Si5GeN8 in R-3m by PBE+D3 (remark: doubtful: it includes the strain energy of another functional's geometry) -> formation energy referenced to the Fd3̄m phases of Ge₃N₄ and Si₃N₄ 42.58 meV atom⁻¹